Computed values

DFT (r2SCAN) predicts that an In atom (bonded to 5 O at 2.06 to 2.23 Å) in non-crystalline In–Ga–Zn oxide with [In]:[Ga]:[Zn] = 1:3:2 (defect-free, quenched sample 3) (remark: such values missed their lab check, which had only other elements; a learned potential made the glass; the sign means little, as η is near 1) has a C_Q (e²qQ/h) of ¹¹⁵In of -258 MHz and a quadrupolar asymmetry parameter ηQ of 0.98.
optB88-vdW//r²SCAN+rVV10 gives the reaction [CH2O3S]H* + RuO4 → [CH2O3S]ORuO2(OH)* at a full inhibitor layer of methanesulfonic acid (bound by MeSO3H → CH3SO3* + ½ H2; 5.7 per nm²) on bare Ru(0001) (1.57 nm² cell) (remark: not checked against measurements; the adsorbed precursor is ionized, so this holds only at about one per cell) an activation barrier from the adsorbed state of 1.44 eV.